InGaPSb (space group No. 156), -2.4% biaxial strain in the (0001) plane / GGA-PBE / volume 27 Å³/atom
Ga7PAs6 (space group No. 146) / r2SCAN+D3(BJ) / hole mass (harmonic mean over directions) 0.145 m_e
Mn2Co4GaPb (space group No. 166) / r²SCAN / density of states within about 0.2 eV of the Fermi level 0.557 states/eV per atom / spin polarisation near the Fermi level 5.58 % / largest spin moment on one atom 3.152 μB
Li2BiNbO6 (space group R-3), +1% biaxial strain in the (0001) plane, other dimensions held / GGA-PBE (remark: doubtful) / hole mass (harmonic mean over directions) 2.280 m_e
β-strontium disilicide (space group No. 141), +1.2% uniaxial strain along [001] / GGA-PBE / density of states within about 0.2 eV of the Fermi level 0.308 states/eV per atom / energy relative to the unstrained cell 1.181 meV/atom / uniaxial stress, positive in tension 1.483 GPa
wurtzite boron phosphide / PBE0 / theoretical band gap 2.5 eV [observed: BP (adamantine, F-43m): band gap = 2.0 eV (300 K)]
Fe3Co3O8 (space group No. 166) / GGA-PBEsol / density 5.856 g/cm³ / mean distance to the nearest neighbour 1.885 Å / lattice constant a 5.709 Å / lattice constant c 14.24 Å / mean distance from the Fe site to its 6 nearest neighbours 1.990 Å
Na2SnAs2 (space group No. 72) / PET-MAD-S 1.6 (machine-learned potential) / formation energy -0.4 eV/atom